Simulation summary

According to r²SCAN+rVV10, a free-standing (111) slab of polar orthorhombic (Pca21) Hf$_{0.5}$Zr$_{0.5}$O$_{2}$ with 3 cation layers (polar axis c, Hf and Zr in alternate planes, with 4 × (O replaced by 2 F) on each face per 45 Å² cell) (remark: not checked against measurements; it may have no barrier to the lower form; only metastable) has a fraction of the bulk polar displacement present at the slab centre, along the bulk polar direction of 57 %, a mid-film cation–anion polar displacement (in-plane magnitude) of 0.173 Å and a polar displacement of cations relative to anions at the film center, toward the positive surface of 0.054 Å.

According to r²SCAN+rVV10, a free-standing (010) film of 8 cation layers cut from polar orthorhombic (Pca21) HfO2 (polar axis c, in-plane lattice relaxed, with areas as cut, bare) (remark: not checked against measurements) has a fraction of the bulk polar displacement present at the slab centre, along the bulk polar direction of 103 %, a mid-film cation–anion polar displacement (in-plane magnitude) of 0.297 Å and an absolute out-of-plane polar displacement of the cations with respect to the anions at mid-film of 0.000 Å.